HfZrSn2S8(100) surface (space group I-4m2, tetragonal), 8.3 Å thin film
functional: PBEsol
computed band gap: 0.45 eV

Mo2AlC (space group R3m, rhombohedral)
functional: optB88-vdW
density of states within about 0.4 eV of the Fermi level: 0.588 states/eV per atom

Ba4Sr2Ca3(100) surface (space group C2/m, monoclinic), 9.4 Å thin film
functional: PBEsol
surface energy: 0.44 J/m²

Sr5MgIn4 (space group P4/mmm, tetragonal)
functional: r²SCAN
volume: 34.0 Å³ per atom

Cd3ZnSn2O8 (space group Pm, monoclinic), neutral missing oxygen atom (site 3 of 8), calculated in a cell of 28 atoms
functional: HSE06
computed widest gap near the Fermi level: 0.860 eV
computed gap between filled and empty levels: 0.860 eV

YCuBi2(101) surface (space group P4/nmm, tetragonal), 8.1 Å thin film
functional: HSE06
work function: 4.05 eV

Y2IrGe, film with its surfaces parallel to the (010) planes, ca. 8 Å thick, in the ordered crystal's own setting, outermost Ir sites occupied by Co
functional: PBEsol
mean distance to the nearest neighbour: 2.602 Å
height between the outermost atoms: 6.312 Å
distance from a replaced site to the nearest atom of the rest of the film: 2.311 Å

La2Pd6Al(10-10) surface (space group P-3m1, trigonal), 9.9 Å thin film
functional: r²SCAN
computed band gap: 0.00 eV

Mg2TeSO8 (space group P-4m2, tetragonal)
functional: PBEsol+D3
remark: doubtful: it includes the strain energy of another functional's geometry
energy of mixing from MgSO4 and MgTeO4 in the F-43m structure: 11.63 meV/atom

Sc6PtCu5 (space group Cmmm, orthorhombic)
functional: HSE03
density of states within about 0.4 eV of the Fermi level: 0.561 states/eV per atom

Mg2SeTe (space group Cm, monoclinic), gallium replacing magnesium (site 4 of 4), 1/16 substitution
functional: r²SCAN
net spin moment of the cell: 1 μB
largest spin moment on one atom: 0.260 μB

Ba2ThAg2Se5(010) surface (space group C2/m, monoclinic), 8.7 Å thin film
functional: r²SCAN
surface energy: 0.63 J/m²

Sc9NbGe6 (space group P-31m, trigonal), long dopant–dopant distance
functional: HSE06
remark: doubtful: it includes the strain energy of another functional's geometry
interaction energy of the pair (negative for attraction): -0.429 eV

In3PSb2 (space group Cm, monoclinic)
functional: MACE-MPA-0 (machine-learned potential)
volume: 32.7 Å³ per atom

Pb2Cd6Se4TeS3 (space group Fmm2, orthorhombic)
functional: HSE06
mean distance from S to its 4 nearest neighbours: 2.667 Å

RbY2TlS4 (space group P-6m2)
functional: MACE-MPA-0 (machine-learned potential)
lowest optical phonon at the zone centre (negative if imaginary): 39.17 cm⁻¹

Ti5Te4 (space group I4/m)
functional: r²SCAN+SOC
remark: doubtful: it includes the strain energy of another functional's geometry
formation energy: -0.77 eV per atom

Ba3SrTa2O9 (space group P-3m1, trigonal)
functional: PBEsol
remark: doubtful: the result may have an error that comes from the set-up or the analysis
hole mass (harmonic mean over directions): 1.597 m_e

MgPd2Zn (space group I4/mmm, tetragonal), neutral missing zinc atom, 32-atom cell, chemical potentials of the pure elements
functional: r²SCAN
formation energy: 1.87 eV

Mg2ZnO3(100) surface (space group Cmc2_1, orthorhombic), 9.8 Å thin film
functional: HSE06
ionization energy: 6.48 eV

Hf3MoC4 (space group P-1, triclinic), boron replacing carbon (next to 5 Hf and 1 Mo), 1/16 substitution
functional: PBEsol
density of states within about 0.4 eV of the Fermi level: 0.314 states/eV per atom

RbAg3Se2 (space group P-3m1), Br substituting for Se, 1 in 12
functional: r²SCAN
net spin moment of the cell: 1 μB
largest spin moment on one atom: 0.168 μB

Ni3In(100) surface (space group I4/mmm, tetragonal), 7.5 Å thin film
functional: vdW-DF-C09
work function: 4.53 eV

AmI2 (americium(II) iodide) (space group P2_1/c, monoclinic), (001) slab, 15.2 Å thin film
functional: HSE06
electron affinity: 2.32 eV

Sn4PtS3Se7 (space group Cm, monoclinic)
functional: HISS
remark: doubtful: differences from other cells or methods may come from unequal k-meshes, smearings or other settings
electron effective mass: 0.59 electron masses

TiVInC (space group P-3m1, trigonal), tin replacing indium, 1/8 substitution
functional: v2-sregTM
density of states within about 0.4 eV of the Fermi level: 0.543 states/eV per atom

BaSr2O3 (space group Immm), Ca substituting for Ba, 20% Ca
functional: PBEsol
computed widest gap near the Fermi level: 2.587 eV
computed gap between filled and empty levels: 2.587 eV

D024 ZrPt3 (space group P63/mmc), (0001) surface, 20.8 Å film
functional: LDA
remark: doubtful
work function: 5.05 eV

LaPtPdAl2 (space group P4/nmm, tetragonal)
functional: r²SCAN+SOC
density of states within about 0.4 eV of the Fermi level: 0.630 states/eV per atom

Al4GeSiO10 (space group Amm2, orthorhombic), sulfur replacing oxygen (site 4 of 6), 1/30 substitution
functional: HSE06
computed widest gap near the Fermi level: 4.351 eV
computed gap between filled and empty levels: 4.351 eV

Sc2Te3 (scandium(III) telluride) (space group P-1, triclinic), neutral missing scandium atom (site 1 of 2), calculated in a cell of 30 atoms
functional: HSE06
computed widest gap near the Fermi level: 0.955 eV
computed gap between filled and empty levels: 0.000 eV

Rh2CoAl3 (space group P4/mmm, tetragonal)
functional: MACE-MPA-0 (machine-learned potential)
volume: 12.9 Å³ per atom